Computed values

Compound; Space group; Functional; Result
tetragonal Mo₄Nb₅Ta₃; I4/mmm; HSE; "DOS within ~0.4 eV of EF 0.783 states/eV per atom; highest zone-center phonon frequency of the computed cell 247.9 cm⁻¹; formation energy referenced to the P4/mmm phases of Ta₂Mo and Nb₂Mo 0.223 meV per atom"
monoclinic Zn₄Au₃Ag₃; C2/m; GGA-PBEsol; "DOS within ~0.4 eV of EF 0.254 states/eV per atom; highest zone-center phonon frequency of the computed cell 188.8 cm⁻¹; formation energy referenced to the Immm phases of Au₃Zn₂ and Ag₃Zn₂ -29.79 meV per atom"